## C2H6Hg [P2_1/c], strained +1.12% in shear between [001] and [010]
HSE06+D3 results
average nearest-neighbor distance ⟨d_NN⟩: 1.204 Å
shortest center-to-vertex distance in the Hg coordination polyhedron: 2.105 Å
longest center-to-vertex distance in the Hg coordination polyhedron: 2.106 Å